Q: What does r2SCAN on HSE06 geometries give for a vanadium substitutional on aluminum in wurtzite AlN (P6$_3$mc) (charge +1, spin 1/2, about Cs symmetry, nucleus: Al with 4 N at 1.88 to 1.92 Å, 3.12 Å from the atom with the most spin) (remark: sensitive to the k-mesh; rough, as it's sensitive to the k-mesh; the isotropic part lacks core polarization)?
A: The ²⁷Al isotropic hyperfine coupling constant is 0.62 MHz and the ²⁷Al dipolar hyperfine coupling b (A$_∥$ = a$_{iso}$ + 2b) is 0.43 MHz.